DFT results

PBEsol+D3 run on MgZnSe2 (P3m1, No. 156), uniaxial ε_[0001] = +2.25%, ε⊥ = 0 finished: E(ε) − E(0) = 3.740 meV per atom, uniaxial stress σ (positive in tension) = 2.100 GPa
GGA-PBE run on NaLaZr2O6 (I-42m, No. 121), (001) in-plane biaxial strain of -1% finished: E(ε) − E(0) = 2.517 meV per atom, direction-averaged in-plane stress σip (positive for tension) = -2.802 GPa
MACE-MPA-0 (machine-learned potential) run on dicopper tin trisulfide (Cc, No. 9), (100) in-plane biaxial strain of -1.6% finished: E(ε) − E(0) = 4.057 meV per atom, direction-averaged in-plane stress σip (positive for tension) = -2.023 GPa
GGA-PBEsol run on Ba3SrTa2O9 (P-3m1, No. 164), (11-20) in-plane biaxial strain of -0.8% finished: E(ε) − E(0) = 1.104 meV per atom, direction-averaged in-plane stress σip (positive for tension) = -1.454 GPa